DFT results

[AM05] calcium lanthanum aluminum oxide (CaLa₂AlO) in P4/mmm: density of states within about 0.2 eV of the Fermi level = 0.501 states/eV per atom
[MVS] yttrium scandium carbide (YScC) in P2/m, +0.8% [010] uniaxial strain: density of states within about 0.2 eV of the Fermi level = 0.598 states/eV per atom
[HSE06] Ag3Al in Pm-3m: density of states within about 0.2 eV of the Fermi level = 0.241 states/eV per atom, mean Fermi velocity = 13.80 10⁵ m/s
[r2SCAN] Ca-Ag-Al compound CaAgAl₆ in P4/mmm: density of states within about 0.2 eV of the Fermi level = 0.175 states/eV per atom
[PBEsol] WAs2 in C2/m, +1.2% biaxial strain in the (010) plane: density of states within about 0.2 eV of the Fermi level = 0.411 states/eV per atom, energy relative to the unstrained cell = 5.284 meV/atom, mean in-plane stress, positive in tension = 4.005 GPa
[rVV10] Mg-Au-Pt-Al compound MgAuPtAl in F4̄3m, fixed MgRhPtAl cell: density of states within about 0.2 eV of the Fermi level = 0.275 states/eV per atom, mean Fermi velocity = 11.72 10⁵ m/s
[SCAN+rVV10] Ta-Ir-Ni compound TaIrNi in P6₃/mmc: density of states within about 0.2 eV of the Fermi level = 0.222 states/eV per atom
[HSE06] Ga2AlNAs2 in P3m1, on the lattice of In2AlNAs2: density of states within about 0.2 eV of the Fermi level = 0.088 states/eV per atom
[r2SCAN] ordered WSi₀.₅Ge₀.₅ in Cmmm: density of states within about 0.2 eV of the Fermi level = 0.623 states/eV per atom, mean Fermi velocity = 6.896 10⁵ m/s
[PBEsol] Lu2AuZn in Pm, on the lattice of Y2AuZn: density of states within about 0.2 eV of the Fermi level = 0.661 states/eV per atom, mean Fermi velocity = 3.549 10⁵ m/s, Drude plasma energy (mean over directions) = 3.607 eV, resistivity times mean free path, ρλ (mean over directions) = 16.60 10⁻¹⁶ Ω m²
[r2SCAN+rVV10] Mo2TiSe6 in C2/m (remark: doubtful): density of states within about 0.2 eV of the Fermi level = 0.241 states/eV per atom
[rMS-RPBEl] Mg-Ag-Al compound MgAg₆Al in P4/mmm: density of states within about 0.2 eV of the Fermi level = 0.271 states/eV per atom
[PBEsol] NiCuAs in P4/nmm: density of states within about 0.2 eV of the Fermi level = 0.657 states/eV per atom, Drude plasma energy (mean over directions) = 5.415 eV, Drude plasma energy (in the basal plane) = 5.486 eV, Drude plasma energy (along c) = 5.270 eV, resistivity times mean free path, ρλ (mean over directions) = 8.308 10⁻¹⁶ Ω m², resistivity times mean free path, ρλ (in the basal plane) = 7.942 10⁻¹⁶ Ω m²
[LDA] ordered Ge₁.₅Si₁.₅C in Pmm2: density of states within about 0.2 eV of the Fermi level = 0.075 states/eV per atom
[AM05] Zr₂PdAuCu₂In₂ in P4̄m2: density of states within about 0.2 eV of the Fermi level = 0.221 states/eV per atom
[PBEsol] palladium platinum antimonide (PdPt₂Sb₂) in R3̄m, +2% [11̄00] uniaxial strain: density of states within about 0.2 eV of the Fermi level = 0.368 states/eV per atom, energy relative to the unstrained cell = 1.422 meV/atom, uniaxial stress, positive in tension = 1.175 GPa
[r2SCAN] La-Co-Sn compound La₂CoSn in R3m: density of states within about 0.2 eV of the Fermi level = 0.899 states/eV per atom, mean Fermi velocity = 2.344 10⁵ m/s
[r2SCAN+SOC] A15 V₃Au, biaxial ε_∥ = +1.2%, (001) plane (remark: doubtful: the average over energy may be far from the value at the Fermi level itself, and can even change the other way): density of states within about 0.2 eV of the Fermi level = 1.635 states/eV per atom
[r2SCAN] Hf₂CS in R3m: density of states within about 0.2 eV of the Fermi level = 0.103 states/eV per atom, Drude plasma energy (mean over directions) = 1.588 eV, Drude plasma energy (in the basal plane) = 1.729 eV, resistivity times mean free path, ρλ (mean over directions) = 88.49 10⁻¹⁶ Ω m², resistivity times mean free path, ρλ (in the basal plane) = 74.94 10⁻¹⁶ Ω m², energy relative to the P63/mmc structure = 19.21 meV/atom
[LDA] Cu₃AsTe₄ in I4̄2m, -1% [100] uniaxial strain: density of states within about 0.2 eV of the Fermi level = 0.442 states/eV per atom
[r2SCAN+D4] LaBr2 in R3m, +2.4% biaxial strain in the (0001) plane, other dimensions held (remark: doubtful: the average over energy may be far from the value at the Fermi level itself, and can even change the other way): density of states within about 0.2 eV of the Fermi level = 1.530 states/eV per atom
[LDA] Ge₂Bi₂O₅ in P3̄m1: density of states within about 0.2 eV of the Fermi level = 0.127 states/eV per atom
[r2SCAN] V-Pt-Zn compound VPt₃Zn₂ in P4/mmm: density of states within about 0.2 eV of the Fermi level = 0.502 states/eV per atom
[HSE06] BaAu4ZnIn in I-4m2: density of states within about 0.2 eV of the Fermi level = 0.324 states/eV per atom, shear modulus (Hill average) = 21.14 GPa, Young's modulus (Hill average) = 57.95 GPa, elastic constant C11 = 116.0 GPa, elastic constant C12 = 69.03 GPa, elastic constant C13 = 43.39 GPa
[vdW-DF3-opt2] HfPt₂Se₅Te in P3m1, biaxial ε_∥ = -0.8%, (0001) plane: density of states within about 0.2 eV of the Fermi level = 0.214 states/eV per atom, energy relative to the unstrained cell = 1.375 meV/atom, mean in-plane stress, positive in tension = -1.138 GPa
[r2SCAN+SOC] Eu-Ti-Ir compound EuTi₂Ir₂ in I4/mmm: density of states within about 0.2 eV of the Fermi level = 1.203 states/eV per atom, largest spin moment on one atom = 6.421 μB, largest orbital moment on one atom, in size = 0.445 μB
[r2SCAN] Y-Ag-Zn compound Y₄AgZn in P4/mmm: density of states within about 0.2 eV of the Fermi level = 1.277 states/eV per atom
[HSE06] Ti-W compound TiW₃ in Immm: density of states within about 0.2 eV of the Fermi level = 0.579 states/eV per atom, mean Fermi velocity = 5.136 10⁵ m/s
[HSE06] Sr-Mg-In-Zn compound SrMg₂InZn in I4mm: density of states within about 0.2 eV of the Fermi level = 0.504 states/eV per atom
[LDA (VWN)] tin germanide (SnGe₂) in Pnnm: density of states within about 0.2 eV of the Fermi level = 0.464 states/eV per atom
[WC] La-Ni-Ga compound LaNi₂Ga in P6₃/mmc: density of states within about 0.2 eV of the Fermi level = 0.765 states/eV per atom
[r2SCAN+D3(BJ)-ATM] Ag-In compound AgIn in Cmcm: density of states within about 0.2 eV of the Fermi level = 0.308 states/eV per atom